crystal	symmetry	case	theory	result
ordered Zr0.75Ti0.25N	R-3m	ε_biax = -2% in the (0001) plane	PBEsol	N(E) within ~0.2 eV of EF 0.320 states/eV per atom; E_strained − E_unstrained 13.49 meV/atom; direction-averaged in-plane stress σip (positive for tension) -9.982 GPa
Sn2Mn3V3	Pm	[010] axis strained uniaxially by +2%	LDA	N(E) within ~0.2 eV of EF 1.012 states/eV per atom; spin polarisation of the electronic states near the Fermi level 10.23 %; highest spin moment of any atom 1.430 Bohr magnetons